{"formula": "(101)-oriented ordered Hf₀.₂Zr₀.₈O₂ surface", "sg": "#87", "case": "8.5 Å slab", "xc": "DFT (r2SCAN)", "calculated smallest direct gap [eV]": 4.502}
{"formula": "AgAl", "sg": "R-3m", "case": "(11-20) surface, 7.3 Å film", "xc": "DFT-PBE", "density of states within about 0.2 eV of the Fermi level [states/eV per atom]": 0.340}
{"formula": "yttrium nickel carbide (YNiC₂)", "sg": "#38", "case": "(010)-oriented surface, 6.7 Å slab", "xc": "DFT (r2SCAN)", "work function [eV]": 4.29}
{"formula": "palladium nickel boride (PdNiB)", "sg": "#31", "xc": "SevenNet-0 (machine-learned potential)", "volume [Å³ per atom]": 11.3}
{"formula": "Ti2HfCN2", "sg": "P3m1", "case": "Nb substituting for Hf, 1 in 4", "xc": "vdW-DF2", "remark": "doubtful: it includes the strain energy of another functional's geometry", "substitution energy [eV]": 1.08}
{"formula": "indium(III) antimonide (InSb)", "xc": "DFT-PBE", "remark": "doubtful", "highest zone-centre vibration of the computed cell [cm⁻¹]": 157.9}
{"formula": "antimony sulfide (Sb₂S₃)", "sg": "#12", "xc": "r2SCAN+rVV10", "calculated widest gap near the Fermi level [eV]": 1.099, "calculated gap between filled and empty levels [eV]": 1.099, "measured": "Sb2S3 (Pnma): band gap 1.68 eV"}
{"formula": "lithium rhodium arsenide (LiRh₂As)", "sg": "#225", "case": "(110)-oriented surface, 4.1 Å slab", "xc": "DFT (LDA)", "density of states within about 0.2 eV of the Fermi level [states/eV per atom]": 0.777}